First-principles data

With HSE06 on r²SCAN+rVV10 geometries, we obtain for Fe-doped zinc-blende AlN (4.17% of cations replaced) (σ = 0, single SQS configuration, Al46Fe2N48) (remark: not checked against measurements) a total energy relative to the wurtzite structure of 49.9 meV per formula unit.